{"compound": "BeHg4Te5", "space_group": "I-4", "system": "+2.4% biaxial strain in the (001) plane", "method": "HSE06", "theoretical minimum vertical band gap [eV]": 0.481}
{"compound": "C6H7IO3", "space_group": "P1", "method": "HSE06+D3", "theoretical minimum vertical band gap [eV]": 5.406}
{"compound": "AuBiO2", "space_group": "P6_3/mmc, No. 194", "method": "LDA", "theoretical minimum vertical band gap [eV]": 1.555}
{"compound": "LiBaSrO6At", "space_group": "F-43m", "method": "PBEsol", "theoretical minimum vertical band gap [eV]": 0.847}
{"compound": "In2SbAsS6Se2", "space_group": "P1, No. 1", "method": "HSE06", "theoretical minimum vertical band gap [eV]": 2.913, "directional harmonic mean hole mass ⟨1/m_h*⟩⁻¹ [m_0]": 1.066}
{"compound": "SrAlGeH", "space_group": "P3m1, No. 156", "system": "+2% (10-10) biaxial strain", "method": "LDA", "theoretical minimum vertical band gap [eV]": 1.174}
{"compound": "β-Li3N", "system": "[11-20], [1-100] shear strain component = +4.5%", "method": "HSE06", "theoretical minimum vertical band gap [eV]": 3.359, "directional harmonic mean hole mass ⟨1/m_h*⟩⁻¹ [m_0]": 1.035, "strain energy [meV per atom]": 2.468, "tangential stress [GPa]": 2.013}
{"compound": "Ge4SeTe3", "space_group": "Cm", "method": "evGW0@r²SCAN", "theoretical minimum vertical band gap [eV]": 0.807}